Computed values

| Formula | Symmetry | Theory | Shear modulus of elasticity [GPa] | Young's modulus [GPa] | lab value |
|---|---|---|---|---|---|
| platinum silicide (PtSi) | I4/mcm, no. 140 | DFT-r2SCAN | 41 | 112 | - |
| selenium(IV) oxide (SeO₂) | P2₁2₁2₁, no. 19 | r2SCAN+rVV10 | 20 | 48 | - |
| IrPd12Pt12Cu7 | Pm-3m | DFT-r2SCAN | 68 | 184 | - |
| Y₁₀Rh₃Pd₂₇ | I4/m, no. 87 | DFT-PBEsol | 64 | 167 | - |
| cadmium sulphide (CdS) | C2/m, no. 12 | r2SCAN+rVV10 | 11 | 29 | CdS (P63mc): shear modulus 15 GPa, Young's modulus 45 GPa |
| Bi₂GeMoO₈ | P2₁/m, no. 11 | DFT-r2SCAN | 21 | 52 | - |
| NaHf₄Ta₅C₈Sb₂ | R3̄m, no. 166 | DFT-r2SCAN | 94 | 239 | - |
| Sc₂Hf₄Ta₂C₇ | R3̄m, no. 166 | DFT-r2SCAN | 127 | 314 | - |
| calcium disilicide (CaSi₂) | P6₃/mmc, no. 194 | DFT-r2SCAN | 18 | 50 | - |
| ScHfSb | P4/nmm | DFT-r2SCAN | 41 | 108 | - |
| Cd2Cr3IrS8 | R-3m | DFT-r2SCAN | 35 | 94 | - |
| RuGe₈Te₂ | P3̄m1, no. 164 | DFT-r2SCAN | 47 | 117 | - |
| CuNi40IrTe32 | Pm | DFT-r2SCAN | 33 | 82 | - |
| Si₃₄B₂C₃₅O | Pmm2, no. 25 | DFT-r2SCAN | 197 | 458 | - |
| TlBi4S7 | P-3m1 | r2SCAN+rVV10 | 18 | 46 | - |
| Ti3Ge2N2 | P-3m1 | DFT-r2SCAN | 96 | 244 | - |
| LiGdCd10O8S4 | P1 | DFT-r2SCAN | 16 | 43 | - |
| CdSc₂SeS₃ | R3̄m, no. 166 | r2SCAN+rVV10 | 25 | 67 | - |
| ScHf2ZrN5 | Cmcm | DFT-r2SCAN | 127 | 322 | - |
| Ni₈MnO₉ | P3̄1m, no. 162 | r2SCAN+U | 102 | 263 | - |
| KBiTe₂ | R3̄m, no. 166 | r2SCAN+rVV10 | 18 | 44 | - |
| La₃SmNi₄ | P3m1, no. 156 | DFT-r2SCAN | 10 | 27 | - |
| BaNi₂(AsO₄)₂ | R3̄, no. 148 | r2SCAN+U+rVV10 | 48 | 120 | - |
| Ba₃Fe₃N₅ | P1̄, no. 2 | DFT-r2SCAN | 34 | 88 | - |
| α-YSF | P4/nmm | DFT-r2SCAN | 61 | 155 | - |
| tetragonal pentatungsten trisilicide | - | DFT-r2SCAN | 136 | 353 | - |
| half-Heusler LiMgSb | - | r2SCAN+rVV10 | 10 | 28 | - |
| Co₄AlSi₃ | R3, no. 146 | DFT-r2SCAN | 130 | 325 | - |
| Zr₃InC₂ | P6₃/mmc, no. 194 | DFT-r2SCAN | 104 | 253 | - |
| CmZrO₄ | Fd3̄m, no. 227 | DFT-r2SCAN | 87 | 229 | - |
| Zr36Au17C18S | P-6m2 | DFT-r2SCAN | 58 | 156 | - |
| Ca15Mg6Sb4As2S12 | C2/m | r2SCAN+rVV10 | 31 | 77 | - |